DFT results

trigonal AlSnO₃ [P3̄1m]
functional: MS-PBEl
formation energy per atom: -2.1 eV atom⁻¹

Cd5HgSe6 [P31m]
functional: r²SCAN+D3(BJ)-ATM
formation energy per atom: -0.7 eV atom⁻¹

tetragonal HfCrN [P4/nmm]
functional: r2SCAN meta-GGA
remark: doubtful
formation energy per atom: -1.1 eV atom⁻¹

triclinic Mg₂Hg₄Se₃S₃ [P1]
functional: PET-OMAD-S (machine-learned potential)
formation energy per atom: -0.6 eV atom⁻¹